DFT results

According to r²SCAN, La4NiAg2Ga (space group R-3m) has a V/N of 26.0 A^3/atom. At the r²SCAN level, Ti2TaMo5 (space group No. 131) shows a length of lattice vector a of 6.335 Å, a cell parameter along the c axis of 6.344 Å, a D_calc of 9.867 g/cm³ and an average distance from each atom to its closest neighbor of 2.741 Å.